Formula; Space group; System; Method; Remark; Energy relative to the P3m1 structure [meV/atom]
wurtzite CdS; P63mc; starting from the wurtzite structure; r2SCAN; doubtful: it includes the strain energy of another functional's geometry; -2.35
SiSn; F-43m; -; WC; doubtful: it includes the strain energy of another functional's geometry; -7.99
MgS; P63mc; started as P63mc; vdW-DF-cx; doubtful: it includes the strain energy of another functional's geometry; -1.90